Simulation summary

r2SCAN+U, with a whole hole run on Cu6CrO8Br (space group Fm-3m), element: O, hole: whole (remark: may be 1 to 2 eV off in a magnet with no gap) finished: O K-edge first inflection point (r2SCAN+U) = 529.3 eV, position of the lowest-energy peak in the oxygen K-edge X-ray absorption spectrum from r²SCAN+U = 530 eV, position of the most intense O K-edge XANES peak (r2SCAN+U) = 535.6 eV
r2SCAN+U, with a whole hole run on triclinic Gd3CuO6 (gadolinium copper oxide) (space group #2), element: O, hole: whole finished: O K-edge first inflection point (r2SCAN+U) = 527.6 eV, position of the lowest-energy peak in the oxygen K-edge X-ray absorption spectrum from r²SCAN+U = 528.02 eV, absorption cross section at the first peak of the O K edge (r2SCAN+U) = 0.351 Mb, position of the most intense O K-edge XANES peak (r2SCAN+U) = 536.9 eV